At the r²SCAN level, NbCoSr2O6 (space group #225) shows a formation energy of -2.8 eV/atom. According to r2SCAN+rVV10, Yb3GeO (space group #62) has a formation energy of -1.8 eV/atom.